bare InP(111)A(2×2) slab, reaction H2S(g) → SH* + H* (dissociative adsorption; SH goes to the In atom and H to the P atom) at two bonded surface atoms (bare In and bare P), 1.80 nm² supercell by r2SCAN+rVV10 → S–In distance for the bond formed in the reaction, in the product 2.45 angstrom, H–P distance for the bond formed in the reaction, in the product 1.42 angstrom